* C4H9NO4Se (space group Pc): MACE-MPA-0+D3(BJ) (machine-learned potential) mean atomic volume 10.2 A^3/atom